* gallium arsenide, Cr_Ga, neutral, 3 unpaired electrons: r²SCAN (remark: rough, as its electronic state depends on the k-points) off-centre shift of chromium relative to the lattice site 0.07 angstrom